Simulation summary

WCl5 adsorbed on TiN(111), with a full layer of NH in the places of the next N, coverage 1.08 per nm², intact; r2SCAN+rVV10 (remark: an idealized termination); sum of the net atomic Bader charges over the adsorbate: -0.76 e; change in surface work function due to the adsorbate: 2.66 eV; modulus of the adsorbate's Hirshfeld-projected spin magnetic moment: 1.87 μ_B
CCO/Mo(321); rev-vdW-DF2; Bader net charge Q_ads: -1.71 e; change in work function due to adsorption of one adsorbate per 1.11 nm²: 0.21 eV; upper end of the adsorbate's harmonic vibrational spectrum: 1279 cm^-1
Ru(cyclo[CCHCHCHCHCH])(chd) adsorbed on Ru/Si-terminated CsCl-type RuSi(110), chd: 1,3-cyclohexadiene; rev-vdW-DF2; Bader net charge Q_ads: -0.29 e; change in work function due to adsorption of one adsorbate per 1.7 nm²: -0.81 eV; upper end of the adsorbate's harmonic vibrational spectrum: 3095 cm^-1
MeCHO adsorbed on bare Cu2O(111), adsorbed without dissociation, 0.81/nm²; r2SCAN+rVV10 (remark: distant slab atoms move, so it may depend on the cell's size; the surface is metastable, as it has a lower form); sum of the net atomic Bader charges over the adsorbate: 0.04 e; ΔE_vac on adsorption: -1.19 eV
cyclo[C(CH2CH3)CH2CHCHCHCH] adsorbed on Ru(10-15); rev-vdW-DF2; Bader net charge Q_ads: -0.28 e; change in work function due to adsorption of one adsorbate per 1.35 nm²: -0.74 eV; upper end of the adsorbate's harmonic vibrational spectrum: 3075 cm^-1
SiMe2Cl2 adsorbed on bare cubic TaN(100), distorted, adsorbed without dissociation, 0.65/nm²; r2SCAN+rVV10 (remark: partly dissociated, with a bond stretched by over 18%; the thin slab distorts; the surface is metastable, as it has a lower form; at best metastable, as a reacted form is lower in r2SCAN+rVV10); sum of the net atomic Bader charges over the adsorbate: 0.06 e; change in surface work function due to the adsorbate: -0.07 eV
Mo(CH3NCH2)(ads) on the mixed Mo–Si termination of tetragonal MoSi2(110); rev-vdW-DF2; Bader net charge Q_ads: -0.30 e; change in work function due to adsorption of one adsorbate per 1.25 nm²: -0.57 eV; upper end of the adsorbate's harmonic vibrational spectrum: 3010 cm^-1
atomic O on the bare surface of amorphous Al2O3, coverage of 0.90 nm⁻²; r2SCAN+rVV10 (remark: one small patch, and a learned potential made the glass); sum of the net atomic Bader charges over the adsorbate: -0.74 e; ΔE_vac on adsorption: 0.33 eV; modulus of the adsorbate's Hirshfeld-projected spin magnetic moment: 0.00 μ_B
AlMe3 adsorbed on bare Ta(110), coverage 0.81 per nm², intact; r2SCAN+rVV10 (remark: at best metastable, as a reacted form is lower in r2SCAN+rVV10); sum of the net atomic Bader charges over the adsorbate: -0.52 e; change in surface work function due to the adsorbate: -0.59 eV
HfCl4/amorphous SiO2 adsorption system, dried surface with strained, exposed silicon and 1.4 free OH per nm², adsorbed without dissociation, 0.69/nm²; r2SCAN+rVV10 (remark: one small patch, and a learned potential made the glass; the surface is metastable, as it has a lower form; at best metastable, as a reacted form is lower in r2SCAN+rVV10); sum of the net atomic Bader charges over the adsorbate: -0.02 e; ΔE_vac on adsorption: 0.22 eV
C2H5 on Al/Ir-terminated IrAl(110); rev-vdW-DF2; Bader net charge Q_ads: -0.17 e; change in work function due to adsorption of one adsorbate per 1.02 nm²: -0.23 eV; upper end of the adsorbate's harmonic vibrational spectrum: 2984 cm^-1
H2 adsorbed on Si-terminated CoSi2(111) precovered with 2.0 Co(Cp) per nm², 1.49 nm² cell; rev-vdW-DF2; Bader net charge Q_ads: -0.01 e; ΔΦ (after minus before adsorption): -0.01 eV; upper end of the adsorbate's harmonic vibrational spectrum: 4211 cm^-1
SiF adsorbed on Ir(211); rev-vdW-DF2; Bader net charge Q_ads: 0.82 e; change in work function due to adsorption of one adsorbate per 1.09 nm²: 0.18 eV; upper end of the adsorbate's harmonic vibrational spectrum: 859 cm^-1
SO2 adsorbed on bare Rh(111), coverage 1.01 per nm², intact; r2SCAN+rVV10; sum of the net atomic Bader charges over the adsorbate: -0.45 e; change in surface work function due to the adsorbate: 0.65 eV
CF3COOH on unpassivated NiAl(110), adsorbed without dissociation, 1.08/nm²; r2SCAN+rVV10; sum of the net atomic Bader charges over the adsorbate: -1.35 e; change in surface work function due to the adsorbate: 0.12 eV
AlCl3 on m-ZrO2(-111) bearing 2.3 singly coordinated OH, 2.3 bridging OH and 2.3 molecular H2O per nm², adsorbed without dissociation, 0.75/nm²; r2SCAN+rVV10 (remark: distant slab atoms move, so it may depend on the cell's size; a bond of the surface opens); sum of the net atomic Bader charges over the adsorbate: 0.09 e; ΔE_vac on adsorption: 0.81 eV